Simulation summary

formula	case	functional	remark	thermodynamic threshold (T = 0 K) [eV]
gas-phase dissociative electron attachment e⁻ + TaCl5(NCMe) → TaCl5⁻ + MeCN	NCMe: acetonitrile	r2SCAN-D4//ωB97X-D3(BJ)	not checked against measurements	-1.50
gas-phase dissociative electron attachment e⁻ + Al(EtCp)Me2 → AlMe2⁻ + EtCp	-	B2GP-PLYP-D3(BJ)//ωB97X-D3(BJ)	not checked against measurements	2.55
gas-phase dissociative ionization e⁻ + RhCp(C2H4)(CO) → RhCp(CO)⁺ + C2H4 + 2 e⁻	-	B2GP-PLYP-D3(BJ)//ωB97X-D3(BJ)	not checked against measurements	9.08
the gas-phase dissociative ionization e⁻ + MoO2Cl2 → MoO2Cl⁺ + Cl + 2 e⁻	-	CCSD(T)//ωB97X-D3(BJ)	not checked against measurements; some of this molecule's thresholds have a large triples correction	13.48
gas-phase dissociative ionization e⁻ + Ru(Me-amd)(CO)2 → Ru(CO)2⁺ + Me-amd + 2 e⁻	Me-amd: N,N'-dimethylacetamidinato	PBE0-D3(BJ)//ωB97X-D3(BJ)	not checked against measurements	11.40
gas-phase ion-pair formation e⁻ + AlH(SiMe3) → Al(SiMe3)⁺ + H⁻ + e⁻	-	CCSD(T)//ωB97X-D3(BJ)	not checked against measurements	8.21
gas-phase dissociative electron attachment e⁻ + AsCl2(OEt) → AsCl(OEt)⁻ + Cl	-	CCSD(T)//ωB97X-D3(BJ)	not checked against measurements	2.00
gas-phase I⁺ formation via e⁻ + AgI → Ag + I⁺ + 2e⁻	-	PBE0-D3(BJ)//ωB97X-D3(BJ)	not checked against measurements; includes a large, rough spin-orbit shift	12.75
ion-pair production in the gas phase (e + MoO(OH)₂ → Mo(OH)₂⁺ + O⁻ + e)	-	PBE0-D3(BJ)//ωB97X-D3(BJ)	not checked against measurements; a ground state's spin is unsure	12.23
gas-phase dissociative electron attachment e⁻ + InMe2(NiPr2) → InMe(NiPr2)⁻ + CH3	-	r2SCAN-D4//ωB97X-D3(BJ)	not checked against measurements	0.90
the gas-phase dissociative electron attachment e⁻ + CuCl(OH) → CuCl⁻ + OH	-	r2SCAN-D4//ωB97X-D3(BJ)	not checked against measurements; the double hybrid and the other functionals disagree	1.48
the gas-phase dissociative ionization e⁻ + SeHPh → SeH⁺ + Ph + 2 e⁻	-	B2GP-PLYP-D3(BJ)//ωB97X-D3(BJ)	not checked against measurements	12.91
the gas-phase dissociative electron attachment e⁻ + SiMeCl → SiCl⁻ + CH3	-	ωB97M-V//ωB97X-D3(BJ)	not checked against measurements	2.09
gas-phase dissociative ionization e⁻ + SiF3(NHMe) → SiF2(NHMe) + F⁺ + 2 e⁻	-	ωB97M-V//ωB97X-D3(BJ)	not checked against measurements	24.46
gas-phase dissociative electron attachment e⁻ + ZrCl3(NHtBu) → ZrCl2(NHtBu) + Cl⁻	-	r2SCAN-D4//ωB97X-D3(BJ)	not checked against measurements	1.45
the gas-phase ion-pair formation e⁻ + GaCl2(dmae) → GaCl2⁻ + dmae⁺ (rearranged) + e⁻	dmae: 2-dimethylaminoethoxo	ωB97M-V//ωB97X-D3(BJ)	not checked against measurements	6.50
dissociative ionization of gaseous AsOF₂ into AsF₂ + O⁺ + 2 e⁻ by electron impact	-	PBE0-D3(BJ)//ωB97X-D3(BJ)	not checked against measurements	17.19
the gas-phase dissociative ionization e⁻ + GeH2I → GeHI⁺ + H + 2 e⁻	-	B2GP-PLYP-D3(BJ)//ωB97X-D3(BJ)	not checked against measurements	10.73
electron-induced cleavage of a free AlCl₃(OH₂) molecule into neutral AlCl₃, the H₂O⁺ fragment ion and 2 outgoing electrons	-	CCSD(T)//ωB97X-D3(BJ)	not checked against measurements	13.65
gas-phase dissociative electron attachment e⁻ + InMe(Me-amd) → InMe⁻ + Me-amd	Me-amd: N,N'-dimethylacetamidinato	PBE0-D3(BJ)//ωB97X-D3(BJ)	not checked against measurements	1.69
reaction MoBr(CO)(g) + e⁻ → MoBr⁺(g) + CO(g) + 2e⁻	-	ωB97M-V//ωB97X-D3(BJ)	not checked against measurements	9.26
gas-phase electron–RhH(OAc)₂ collision process yielding the Rh(OAc)₂⁺ fragment ion, a neutral H atom and 2 free electrons	-	PBE0-D3(BJ)//ωB97X-D3(BJ)	not checked against measurements; a ground state's spin is unsure	10.99
the gas-phase dissociative electron attachment e⁻ + Ni(C2H4) → Ni⁻ + C2H4	-	B2GP-PLYP-D3(BJ)//ωB97X-D3(BJ)	not checked against measurements	0.98
gas-phase dissociative electron attachment e⁻ + YMe2(OH) → YMe2 + OH⁻	-	CCSD(T)//ωB97X-D3(BJ)	not checked against measurements	3.75
gas-phase dissociative electron attachment e⁻ + GeH2(tBu) → GeH(tBu)⁻ + H	-	PBE0-D3(BJ)//ωB97X-D3(BJ)	not checked against measurements	1.41
the gas-phase dissociative ionization e⁻ + SnMe3(CH2tBu) → SnMe2(CH2tBu) + CH3⁺ + 2 e⁻	-	ωB97M-V//ωB97X-D3(BJ)	not checked against measurements	12.71
ion-pair production in the gas phase (e + NClBr₂ → NClBr⁺ + Br⁻ + e)	-	ωB97M-V//ωB97X-D3(BJ)	not checked against measurements	7.59
gas-phase dissociative ionization e⁻ + MeN=CH2 → CH2NCH2⁺ + H + 2 e⁻	parent molecule: N-methylmethanimine	B2GP-PLYP-D3(BJ)//ωB97X-D3(BJ)	this method's mean absolute error is over its lab check's limit	10.47
gas-phase dissociative ionization e⁻ + TiF4(PMe3) → TiF3(PMe3)⁺ + F + 2 e⁻	-	ωB97M-V//ωB97X-D3(BJ)	not checked against measurements	11.86
gas-phase dissociative electron attachment e⁻ + ZnEtCl → ZnCl⁻ + C2H5	-	ωB97M-V//ωB97X-D3(BJ)	not checked against measurements	0.80
gas-phase dissociative electron attachment e⁻ + In(MeCp)Me2 → In(MeCp)Me⁻ (rearranged) + CH3	-	ωB97M-V//ωB97X-D3(BJ)	not checked against measurements	0.78
electron-attachment-induced OAc loss from gas-phase In(OAc)₂ giving In(OAc)⁻	-	B2GP-PLYP-D3(BJ)//ωB97X-D3(BJ)	not checked against measurements	1.83